First-principles data

With optPBE-vdW, we obtain for Ba5SSe4 in Immm (+2.4% uniaxial strain along [010]) a mean atomic volume of 36.9 Å^3/atom. With WC, we obtain for NaAg2InCl6 in R3 (-3% biaxial strain in the (0001) plane) a mean atomic volume of 23.3 Å^3/atom. With PET-MAD-S 1.6 (machine-learned potential), we obtain for rhombohedral Ba2I6RbTl in R3, No. 146 a mean atomic volume of 53.7 Å^3/atom. With PBEsol, we obtain for orthorhombic Ag2GeTe3 in Cmc21, No. 36 a mean atomic volume of 30.3 Å^3/atom.